DFT results

1. AgInSe2 in Fdd2: hybrid DFT (HSE06) unit-cell edge length a 8.718 Å, unit-cell parameter b 8.714 Å, unit-cell parameter c 11.90 Å, mass per unit volume 5.593 g/cm³, mean NN distance 2.621 Å, mean In–neighbor distance (4 nearest neighbors) 2.604 Å; vs measured: AgInSe2 (chalcopyrite, I-42d): density = 5.81 g/cm³ (X-ray)
2. La2ZnAg7 in Amm2, orthorhombic: PET-OMat-S (machine-learned potential) frequency of the highest optical mode at Γ in the computed cell 200.3 1/cm
3. Sc6In2N in Fm-3m, cubic, (111)-oriented surface, film 10.3 angstroms in thickness: hybrid DFT (HSE06) WF 3.9 eV
4. SrAg2SbAs in P4/nmm, tetragonal, (100)-oriented surface, film 11.5 angstroms in thickness: DFT (r2SCAN) WF 4.2 eV
5. Na2Li2ZrSO3 in Cm, monoclinic: DFT (r2SCAN) (remark: doubtful) average electron effective mass 1.48 mₑ
6. MnCoSi2 in P4/mmm, neutral Co-on-Mn antisite, 32-atom cell, from the pure elements: WC (remark: doubtful: it includes the strain energy of another functional's geometry) energy of formation 0.3 eV
7. Sr2Ag3AlSn4 in P-4m2, tetragonal, neutral Ag vacancy (VAg) (5-fold site), 30-atom host supercell: DFT-PBEsol density of electronic states g(E) within roughly 0.4 eV on either side of the Fermi level 0.318 states/eV per atom
8. TaSn2SSe5 in P3m1, trigonal, neutral Se vacancy (VSe) (site 4 of 5), 36-atom cell, chemical potentials of the pure elements: HSE06+D3(BJ) (remark: doubtful: it includes the strain energy of another functional's geometry) energy of formation 1.9 eV
9. LaCu2GeSi in I4mm, tetragonal, neutral Cu-on-Si antisite (CuSi), 25-atom host supercell: vdW-DF3-opt2 density of electronic states g(E) within roughly 0.4 eV on either side of the Fermi level 0.352 states/eV per atom
10. PdAuSb2, (10-10) film, about 15 Å thick: optB86b-vdW WF 4.7 eV
11. Zr3CoNi2Al3 in P-62m, hexagonal, (10-10)-oriented surface, film 5.9 angstroms in thickness: DFT (LDA) density of electronic states g(E) within roughly 0.2 eV on either side of the Fermi level 1.062 states/eV per atom
12. Sn6GeSi5 in P3m1, trigonal, neutral Sn vacancy (VSn) (site 5 of 6), 36-atom host supercell: DFT (r2SCAN) average nearest-neighbor outward relaxation at the defect site -0.354 Å, maximum atomic displacement in the host lattice 0.413 Å